{"compound": "Si vacancy near the Si4O5N2/Si(001) interface", "system": "Δz = 3.4 Å into Si from interface 1, site with coordination 4 (all Si)", "method": "DFT-HSE06", "remark": "one site in one model; a nearby site is lower; a lower state of another sort isn't counted; a broken-symmetry spin state; this method missed its lab check", "Fermi level above the amorphous Si4O5N2 VBM at which charge states 0 and -1 have equal formation energy [eV]": 3.23, "(0/-1) charge transition level below the CBM of amorphous Si4O5N2 [eV]": 2.77}